Calculated properties

monoclinic NiVO4 (nickel vanadium oxide) [C2/m, #12], (001) slab, 12.0 Å thick film by PBEsol → surface energy 0.48 J m-2
BaSrPdAl [R3m], (11-20) surface, 11.0 Å film by PBEsol → surface energy 0.61 J m-2
CaCuAs [P-6m2], (11-20) surface, 6.1 Å film by LDA (remark: doubtful: it includes the strain energy of another functional's geometry) → surface energy 1.21 J m-2
orthorhombic LaFe2AlO6 (lanthanum iron aluminum oxide) [Imm2, #44], (100) slab, 8.4 Å thick film by CHGNet 0.3.0 (machine-learned potential) → surface energy 0.80 J m-2
NbW4Mo [C2/m], (100) surface, 7.8 Å film by PBEsol → surface energy 3.76 J m-2
trigonal BaLaZn2Si2 (barium lanthanum zinc silicide) [P-3m1, #164], (11-20) slab, 8.5 Å thick film by r2SCAN → surface energy 1.07 J m-2
Ta2VO6 [P42/mnm], (100) surface, 7.1 Å film by r2SCAN (remark: not the ground state) → surface energy 1.37 J m-2
tetragonal intermetallic IrNi2 [I4/mmm, #139], (001) slab, 10.3 Å thick film by OFR2 → surface energy 2.38 J m-2
HfGeO4 [I41/a], (101) surface, 8.8 Å film by MACE-MPA-0 (machine-learned potential) → surface energy 1.43 J m-2
trigonal Si5C3 [P3m1, #156], (11-20) slab, 6.3 Å thick film by MS-PBEl (remark: doubtful: it includes the strain energy of another functional's geometry) → surface energy 1.43 J m-2
Pt2SnBi [P-6m2], (11-20) surface, 10.6 Å film by optB86b-vdW (remark: doubtful: it includes the strain energy of another functional's geometry) → surface energy 1.00 J m-2
tetragonal intermetallic Ni4AgAl5 [P4/mmm, #123], (110) slab, 8.1 Å thick film by r2SCAN → surface energy 1.59 J m-2
tetragonal intermetallic Co2AgAl3 [P4/mmm, #123], (110) slab, 6.0 Å thick film by SevenNet-l3i5 (machine-learned potential) → surface energy 1.36 J m-2
trigonal Rb2NaIrBr6 (rubidium sodium iridium bromide) [P-3m1, #164], (10-10) slab, 12.7 Å thick film by HSE06 → surface energy 0.08 J m-2
tetragonal intermetallic Ir2CoPt [P4mm, #99], (110) slab, 7.6 Å thick film by PET-OMat-S (machine-learned potential) → surface energy 2.54 J m-2
hexagonal germanium carbide (GeC) [P-6m2, #187], (11-20) slab, 8.0 Å thick film by SG4 (remark: doubtful: it includes the strain energy of another functional's geometry) → surface energy 1.92 J m-2